Calculated properties

formula & system & functional & remark & 0 K thermochemical limit for the reaction [eV] \\
\hline
gas-phase H$_2$O⁺ formation via e⁻ + GeCl$_2$(OH$_2$) → GeCl$_2$ + H$_2$O⁺ + 2e⁻ & - & r2SCAN-D4//ωB97X-D3(BJ) & not checked against measurements & 12.93 \\
the gas-phase ion-pair formation e⁻ + InH2Me → InH2⁺ + CH3⁻ + e⁻ & - & CCSD(T)//ωB97X-D3(BJ) & not checked against measurements & 9.36 \\
the gas-phase dissociative electron attachment e⁻ + nPrCOOH → CH3CH2CHC(O)OH + H⁻ & parent molecule: butyric acid & ωB97M-V//ωB97X-D3(BJ) & not checked against measurements & 3.19 \\
H-loss channel forming GaHI⁻ in DEA to gaseous GaH$_2$I & - & B2GP-PLYP-D3(BJ)//ωB97X-D3(BJ) & not checked against measurements & 1.07 \\
gas-phase dissociative electron attachment e⁻ + SiCl3(NEt2) → SiCl2(NEt2)⁻ + Cl & - & PBE0-D3(BJ)//ωB97X-D3(BJ) & not checked against measurements & 2.48 \\
the gas-phase dissociative electron attachment e⁻ + Si2H3 → SiHSiH⁻ + H & parent molecule: disilenyl radical & r2SCAN-D4//ωB97X-D3(BJ) & not checked against measurements & 0.99 \\
gas-phase dissociative electron attachment e⁻ + TiCl3(NMe2) → TiCl2(NMe2) + Cl⁻ & - & ωB97M-V//ωB97X-D3(BJ) & not checked against measurements & 0.35 \\
dissociative attachment process e + RuClBr$_3$ → Br⁻ + RuClBr$_2$ in the gas phase & - & B2GP-PLYP-D3(BJ)//ωB97X-D3(BJ) & not checked against measurements & -0.89 \\
gas-phase dissociative electron attachment e⁻ + NiF(acac) → NiF⁻ + acac & acac: acetylacetonato & PBE0-D3(BJ)//ωB97X-D3(BJ) & not checked against measurements; a ground state's spin is unsure & 2.83 \\
gas-phase dissociative electron attachment e⁻ + RhCp(C2H4) → Rh(C2H4)⁻ + Cp & - & PBE0-D3(BJ)//ωB97X-D3(BJ) & not checked against measurements & 2.68 \\
gas-phase ion-pair formation e⁻ + GeHMe2Cl → GeHMe2⁺ + Cl⁻ + e⁻ & - & PBE0-D3(BJ)//ωB97X-D3(BJ) & not checked against measurements & 7.56 \\
gas-phase dissociative electron attachment e⁻ + SnH3(SMe) → SnH2(SMe) + H⁻ & - & PBE0-D3(BJ)//ωB97X-D3(BJ) & not checked against measurements & 2.37 \\
the gas-phase dissociative ionization e⁻ + AlMe(vinyl) → Al(vinyl) + CH3⁺ + 2 e⁻ & - & B2GP-PLYP-D3(BJ)//ωB97X-D3(BJ) & not checked against measurements & 11.62 \\
gas-phase dissociative electron attachment e⁻ + Se(vinyl)2 → Se(vinyl) + C2H3⁻ & - & PBE0-D3(BJ)//ωB97X-D3(BJ) & not checked against measurements & 2.47 \\
non-resonant production of the Ti⁺/Cl⁻ ion pair by electron impact on gaseous TiCl & - & B2GP-PLYP-D3(BJ)//ωB97X-D3(BJ) & not checked against measurements & 7.58 \\
gas-phase dissociative ionization e⁻ + Mn(MeCp)(CO)3 → Mn(MeCp)(CO)2 + CO⁺ + 2 e⁻ & - & r2SCAN-D4//ωB97X-D3(BJ) & the double hybrid and the other functionals disagree; a ground state's spin is unsure & 16.29 \\
gas-phase ion-pair formation e⁻ + Rh(MeCp)(C2H4) → Rh(MeCp)⁻ + C2H4⁺ + e⁻ & - & ωB97M-V//ωB97X-D3(BJ) & not checked against measurements & 11.50 \\
F-atom loss on electron ionization of gaseous BFCl$_2$ (products: BCl$_2$⁺ + F + 2 e⁻) & - & B2GP-PLYP-D3(BJ)//ωB97X-D3(BJ) & not checked against measurements & 14.33 \\
gas-phase EI fragmentation of InH$_3$(C$_2$H$_4$) giving [InH$_3$]⁺ (a loose complex of fragments) + C$_2$H$_4$ + 2e⁻ & - & ωB97M-V//ωB97X-D3(BJ) & not checked against measurements & 9.98 \\
gas-phase dissociative ionization e⁻ + ZnH(OtBu) → Zn(OtBu)⁺ + H + 2 e⁻ & - & B2GP-PLYP-D3(BJ)//ωB97X-D3(BJ) & not checked against measurements & 11.34 \\
the gas-phase ion-pair formation e⁻ + APTES → CH3CH2OSi(OCH2CH3)CH2CH2CH2NH2⁺ (rearranged) + OEt⁻ + e⁻ & parent molecule: (3-aminopropyl)triethoxysilane & r2SCAN-D4//ωB97X-D3(BJ) & not checked against measurements & 7.11 \\
gas-phase dissociative ionization e⁻ + SiMe(vinyl) → Si(vinyl) + CH3⁺ + 2 e⁻ & - & CCSD(T)//ωB97X-D3(BJ) & not checked against measurements & 12.96 \\
dissociative electron ionisation of an isolated LuCl molecule into Lu⁺, neutral Cl and 2 outgoing electrons & - & PBE0-D3(BJ)//ωB97X-D3(BJ) & not checked against measurements & 11.07 \\
the gas-phase dissociative ionization e⁻ + CF3COOH → CF3⁺ + HOCO + 2 e⁻ & parent molecule: trifluoroacetic acid & CCSD(T)//ωB97X-D3(BJ) & - & 12.93 \\
dissociative ionization of gaseous WF$_5$(NCO) into WF$_4$(NCO) + F⁺ + 2 e⁻ by electron impact & - & PBE0-D3(BJ)//ωB97X-D3(BJ) & not checked against measurements & 22.20 \\
the gas-phase dissociative ionization e⁻ + CuClBr → CuBr⁺ + Cl + 2 e⁻ & - & ωB97M-V//ωB97X-D3(BJ) & not checked against measurements; the double hybrid and the other functionals disagree & 12.00 \\
gas-phase dissociative electron attachment e⁻ + InCl(NEt2) → In(NEt2) + Cl⁻ & - & r2SCAN-D4//ωB97X-D3(BJ) & not checked against measurements & -0.93 \\
reaction PbOF$_2$(g) + e⁻ → PbF$_2$⁺(g) + O⁻(g) + e⁻ & - & PBE0-D3(BJ)//ωB97X-D3(BJ) & not checked against measurements & 10.36 \\
gas-phase dissociative ionization e⁻ + InEt2 → InEt + C2H5⁺ + 2 e⁻ & - & r2SCAN-D4//ωB97X-D3(BJ) & not checked against measurements & 9.18 \\
electron-impact ion-pair formation from gas-phase (SiH$_3$)$_2$O yielding SiH$_3$⁻ and rearranged SiH$_3$O⁺ & - & PBE0-D3(BJ)//ωB97X-D3(BJ) & not checked against measurements & 10.18 \\
dissociative ionization of gaseous C$_2$F$_3$Br into C$_2$F$_3$ + Br⁺ + 2 e⁻ by electron impact & parent molecule: bromotrifluoroethylene & ωB97M-V//ωB97X-D3(BJ) & - & 15.19 \\
the gas-phase dissociative electron attachment e⁻ + CHF2CH2 → CHF2⁻ + CH2 & parent molecule: 2,2-difluoroethyl radical & B2GP-PLYP-D3(BJ)//ωB97X-D3(BJ) & not checked against measurements & 3.71 \\